Computed values

When C54 titanium digermanide (010) (Fddd) (10.7 Å thick film) is calculated with DFT-r2SCAN, the work function is 4.7 eV.

We ran DFT-r2SCAN on BaSrMgS2Br2 (Cmcm) and found that its formation energy is -2.2 eV/atom.